CaZrO3 (001) [Pnma]/NiAl (110) [Pm-3m] stack
functional: r²SCAN+rVV10
remark: this method missed its lab check
out-of-plane high-frequency dielectric constant of the film: 4.29